MgScPd4Ga2 in #123, Cu incorporated on the Pd sublattice (Cu_Pd), substitution level 1/16
functional: DFT (PBEsol)
energy of substitution: 1.07 eV

K3NbSe2Te2 in Fmm2, As substituting for Te, 1 in 8
functional: DFT (PBEsol)
net spin magnetization integrated over the cell: 1 μ_B
largest single-site spin moment (m_max): 0.307 μ_B

CoNiCu2 in #160, neutral antisite Cu on the Ni sublattice (Cu_Ni), 36-atom supercell, referenced to the pure elements
functional: MACE-MPA-0 (machine-learned potential)
formation enthalpy: 0.18 eV

Au5Cu4Ge(101) surface in #123, 9.2-Å-thick slab
functional: DFT (PBEsol)
work function φ: 4.62 eV

BaIrGeO6(11-20) surface in #149, 5.1-Å-thick slab
functional: DFT (r2SCAN)
remark: not the ground state; doubtful
net magnetic moment μ: 0.11 Bohr magnetons per atom

ZrTa2WC4 in #119
functional: hybrid DFT (HSE06)
DOS near EF (about ±0.2 eV): 0.287 states/eV per atom

TiCoAl2 in #166
functional: DFT (PBEsol)
enthalpy of formation: -0.17 eV/atom

TaSn3Se8 in P-3m1, neutral Sn vacancy (site 2 of 2), 36-atom cell
functional: rev-vdW-DF2
DOS near EF (about ±0.4 eV): 0.537 states/eV per atom

RuIrCo3, (010)-oriented film, ~7 Å thick, indexed on the ordered crystal's axes
functional: hybrid DFT (HSE06)
calculated energy gap: 0.00 eV

zinc diarsenide(001) surface in #96, 9.7-Å-thick slab
functional: PBEsol+U
ionisation energy: 4.76 eV

LaBiO3 in #14, neutral La monovacancy (V_La), cell size N_atoms = 40
functional: hybrid DFT (HSE06)
remark: doubtful
calculated largest energy gap near the Fermi level: 1.048 eV

RbMgAgTe2, (100)-oriented film, roughly 9 Å in thickness, outermost Te sites occupied by S
functional: DFT (r2SCAN)
electron affinity (EA): 2.39 eV

MgScAu4Al2 in #166
functional: mTASK
DOS near EF (about ±0.4 eV): 0.346 states/eV per atom

CaFeO2Cl in C2/m, Ag substituting for Ca, 1 in 6
functional: DFT (r2SCAN)
remark: not the ground state
net spin magnetization integrated over the cell: 29 μ_B
largest single-site spin moment (m_max): 3.919 μ_B

MgAg2SnSe4 in #5
functional: DFT (PBEsol)
threshold energy for strong absorption (10 per micrometer): 1.397 eV
R(589 nm): 22.44 %
real refractive index (589 nm): 2.407
extinction coefficient at 589 nm: 0.898
real refractive index (193 nm): 1.912
extinction coefficient at 193 nm: 1.869

Ti2Ta2Co3RuAl8 in #42
functional: PET-OMat-S (machine-learned potential)
V/N: 15.0 Å3/atom

GaAl3SbPAs2 in Amm2
functional: DFT (PBEsol)
remark: doubtful
total (electronic + ionic) dielectric constant: 12.8

D019 Ti3In in #194, Y incorporated on the In sublattice (Y_In), substitution level 1/6
functional: DFT (r2SCAN)
energy of substitution: 2.30 eV

Sn2Se3 in Pnma
functional: hybrid DFT (HSE06)
calculated energy gap: 0.89 eV

β-niobium hemicarbide in #162
functional: HISS
calculated energy gap: 0.00 eV
experiment: NbC0.5 (alloy, orthorhombic): band gap = 0 eV (a metal, no gap)

CaNiSi2 in Cmcm, (001) surface, 3.9 Å film
functional: DFT (r2SCAN)
average nearest-neighbor distance: 2.435 Å
film thickness (nucleus to nucleus): 2.222 Å
smallest interatomic separation: 2.233 Å

Cs2SnCl3Br(100) surface in #107, 5.5-Å-thick slab
functional: DFT (PBEsol)
surface energy per unit area: 0.09 J/m²

Zr5TiC6 in #12
functional: r2SCAN+SOC
calculated energy gap: 0.00 eV

Mg2ScTi3S8 in #166, Se incorporated on the S sublattice (Se_S) (next to 1 Mg and 3 Ti), substitution level 1/16
functional: mBEEF
remark: doubtful: it includes the strain energy of another functional's geometry
energy of substitution: 0.49 eV

Y2Pt3AgGe4 in #115, neutral Pt monovacancy (V_Pt) (4-fold site), 30-atom supercell, referenced to the pure elements
functional: hybrid DFT (HSE06)
remark: doubtful: it includes the strain energy of another functional's geometry
formation enthalpy: 2.27 eV

AuAlS2 in P42/m, (101) surface, 4.2 Å film
functional: DFT (PBEsol)
electron affinity (EA): 4.18 eV

Hf3Si2 in P4/mbm, (100) surface, 10.5 Å film
functional: DFT (PBEsol)
surface energy per unit area: 2.60 J/m²

NiAl2(100) surface in #12, 6.4-Å-thick slab
functional: DFT (LDA)
work function φ: 4.55 eV

SrCaMnO4 in #107, neutral antisite Ca on the Mn sublattice (Ca_Mn), 28-atom supercell, referenced to the pure elements
functional: hybrid DFT (HSE06)
remark: doubtful: it includes the strain energy of another functional's geometry
formation enthalpy: 4.74 eV

Pb5CdS6 in #164
functional: hybrid DFT (HSE06)
remark: doubtful
electron effective mass m*: 0.26 mₑ

Y3CBi(10-10) surface in #194, 5.8-Å-thick slab
functional: DFT (r2SCAN)
surface energy per unit area: 0.56 J/m²

Mn2AlGaGe2 in #74
functional: SOGGA
enthalpy of formation: -0.23 eV/atom